Calculated properties

Pt in Fm-3m
functional: DFT (PBE)
unit-cell parameter a: 3.966 angstrom
experimental value: a = 3.92 Å (cubic)

FeSi-type RuSi, (0 0 1) slab, 7.1 Å thick
functional: RPBE
remark: doubtful: it includes the strain energy of another functional's geometry
surface formation energy: 2.0 J/m²